1. Ga3B2P3Sb2 in R3m: r²SCAN lattice constant a 3.793 Å, unit-cell edge length c 47.16 Å
2. rhombohedral LaAlO3 in R-3c, Br substituting for O, 1 in 24: HSE computed largest eigenvalue gap in the neighborhood of the Fermi level 3.867 eV, computed energy gap between occupied and unoccupied states 0.000 eV [expt.: undoped LaAlO3 (perovskite, R-3c): band gap 5.6 eV]
3. WMoSiGe3 in Cm, neutral missing germanium atom (v_{Ge}) (next to 3 Ge, 3 Mo, 2 Si and 2 W), 36-atom cell, chemical potentials of the pure elements: r2SCAN+SOC (remark: doubtful: it includes the strain energy of another functional's geometry) formation enthalpy 1.52 eV
4. Sc-Pd-Au-Ga compound Sc4Pd2AuGa in R-3m, (10-10) facet, film thickness 5.4 Å: HSE average DOS within approximately ±0.2 eV of the Fermi level 0.528 states/eV per atom
5. niobium palladium antimonide (Nb2Pd9Sb) in P4/mmm, neutral missing niobium atom (v_{Nb}), 24-atom cell, chemical potentials of the pure elements: GGA-PBEsol formation enthalpy 1.62 eV
6. Ti2Pt2NiCuAl2 in P-4m2, gallium-for-copper substitution (Ga_{Cu}), substitution level 1/4: PET-OMat-S (machine-learned potential) substitutional energy 0.25 eV
7. SnGe6SeS4Te2 in Imm2: HSE computed bandgap 0.18 eV
8. Y3GeTe2 in P-3m1, neutral interstitial hydrogen atom (H_{i}), 24-atom cell, chemical potentials of the pure elements: LDA (remark: doubtful: it includes the strain energy of another functional's geometry) formation enthalpy -0.27 eV
9. titanium molybdenum chromium nitride (TiMo6CrN8) in P-1, neutral interstitial carbon atom (C_{i}), 32-atom cell, chemical potentials of the pure elements: SevenNet-0 (machine-learned potential) formation enthalpy 3.54 eV
10. In8N3As5 in I-4m2, neutral missing nitrogen atom (v_{N}) (site 1 of 2), 32-site supercell: AM05 average DOS within approximately ±0.4 eV of the Fermi level 0.267 states/eV per atom
11. Hf-Pd-Sn compound HfPd9Sn2 in P4/mmm, zinc-for-tin substitution (Zn_{Sn}), substitution level 1/4: r²SCAN substitutional energy 0.50 eV
12. Ru-Fe-Ga compound Ru4FeGa5 in P4/mmm: GGA-PBEsol transverse wave speed c_T in a polycrystalline solid 3.021 km s⁻¹, elastic Debye temperature θ_D 426.4 K
13. stannite-type Cu2HgSiTe4: optB88-vdW computed energy gap between occupied and unoccupied states 0.130 eV
14. Ti-Zn compound TiZn in P4/mmm, tantalum-for-titanium substitution (Ta_{Ti}), substitution level 1/16: HSE average DOS within approximately ±0.4 eV of the Fermi level 0.677 states/eV per atom
15. NbPtGe in P-6m2, neutral Pt-on-Ge antisite, 36-atom cell: GGA-PBEsol average DOS within approximately ±0.4 eV of the Fermi level 0.643 states/eV per atom
16. hafnium sulfide (HfS2) in I4_1/amd, phosphorus-for-sulfur substitution (P_{S}), substitution level 1/16: GGA-PBEsol (remark: doubtful) substitutional energy 2.69 eV